GGA-PBEsol gives Mg2Zn5O7 (space group Cm) (+2.4% isotropic strain within the (001) plane) an electron band mass of 0.20 m0.
GGA-PBE predicts that Tl2AgTiF6 (space group Fm-3m) (+1.5% biaxial strain in the (001) plane, other dimensions held) (remark: doubtful) has a density of states N(E) averaged over approximately E_F ± 0.2 eV of 0.607 states/eV per atom.
PBE0+D3(BJ)-ATM predicts that Al4P3Sb (space group Cm) (on the lattice of Ga4P3Sb) has a calculated energy gap of 1.93 eV.
PBE+D3(BJ) gives InGaAlN3 (space group P3m1) (remark: doubtful: it includes the strain energy of another functional's geometry) a formation energy of -0.57 eV per atom.
GGA-PBE gives a 2D sheet of titanium diselenide (TiSe2) (-0.5% in-plane biaxial strain) an E_vac − E_F of 5.35 eV.
PET-OMat-S (machine-learned potential) gives Fe3CoS2Se2 (space group Pm) (-3% axial strain in the [100] direction) an average volume per atom of 13.3 Å3/atom.
In the lab, unstrained Fe3Al (Fm-3m) shows a saturation moment per atom of 1.3 μB. GGA-PBEsol gives D03-ordered triiron aluminide (using the Fe3Ga cell parameters) a total magnetic moment per atom of 1.50 μB/atom.
r²SCAN gives PbSi5C3Ge3 (space group P3m1) (+2.25% uniaxial strain along [1-100], other dimensions held) a density of states N(E) averaged over approximately E_F ± 0.4 eV of 0.085 states/eV per atom.
HSE06@PBE predicts that rhombohedral CsGeCl3 (space group R3m) (-0.75% uniaxial strain along [1-100]) has a calculated energy gap of 2.75 eV.
PET-OMat-S (machine-learned potential) gives Fe3Pt3PdNi5 (space group Pm) (+1% axial strain in the [100] direction) an elastic strain energy of 0.825 meV/atom and a uniaxial stress σ (positive in tension) of 2.023 GPa.
LDA gives AgCuCr2Se4 (space group Cm) (+2% isotropic strain within the (001) plane) an a-axis length of 13.38 Å, a unit-cell parameter b of 3.721 Å, a cell parameter along the c axis of 6.223 Å, a ρ_calc of 6.446 g cm⁻³, a mean nearest-neighbor separation of 2.433 Å and a shortest bond length from Se to its first coordination sphere of 2.380 Å.
GGA-PBEsol predicts that ordered Ga0.75Al0.25As0.25P0.5Sb0.25 (space group Amm2) has a ΔE vs. Pmm2 order of -9.920 meV/atom.
PBEsol0 predicts that Sr2InVS6 (space group Pmm2) (under 4 GPa pressure) has a calculated E_g^dir of 1.829 eV.
GGA-PBE gives Cd4Zn2Se3Te3 (space group Cm) (-3.6% axial strain in the [010] direction) a hole conductivity effective mass (directional harmonic mean) of 0.126 m0, an elastic strain energy of 6.183 meV/atom and a uniaxial stress σ (positive in tension) of -1.728 GPa.
revTPSS gives HfGeO4 (space group P-4m2) (on the lattice of HfVO4) an electron band mass of 0.23 m0.
LDA gives ordered MoS1.5Te0.5 (space group P-6m2) (P3m1 chemical order, 12% hetero-pairs) (remark: doubtful: it includes the strain energy of another functional's geometry) an energy difference ΔE with respect to the P3m1 arrangement having 14% dissimilar-atom pairs of 9.746 meV/atom.